According to r²SCAN, Hf4NbZn5(101) in P4/mmm (d_slab = 13.0 Å) has a surface energy γ of 2.07 J m⁻².